| Formula | System | Theory | Remark | BE(Hf 4f7/2) relative to E_vac of the surface prior to adsorption (single-line experimental calibration) [eV] |
|---|---|---|---|---|
| aminated monoclinic HfO2(001), with 3.8 bridging NH2 and 3.8 bridging OH per nm² | surface Hf atom (bonded to 5 O and N, and to O of the adsorbate; 1.3 Å below the adsorbate-free surface's top heavy atom) beside intact adsorbed acetic acid, coverage 0.95 per nm² | HSE06 ΔSCF on r²SCAN+rVV10 geometries | its lab check passed, but had no case like this; the surface is metastable, as it has a lower form; its calibration, in a metal, may not carry over; at best metastable, as a reacted form is lower; a bond of the surface opens; less sure for a transition metal in a compound | 20.69 |